DFT results

compound & system & theory & remark & NQCC C_Q for Ga-71 [MHz] & EFG asymmetry parameter η \\
\hline
amorphous In-Ga oxide (In:Ga = 1:5) & Ga atom (bonded to 5 O; 3.76 Å from the defect) at interstitial H (charge -1; as H on metal; nearest metals Ga at 1.7 Å, Ga at 1.8 Å, Ga at 2.7 Å, Ga at 3.2 Å and Ga at 3.2 Å) & DFT-r2SCAN & such values missed their lab check; a learned potential made the glass; usually not the lowest form at this charge & 10.5 & 0.31 \\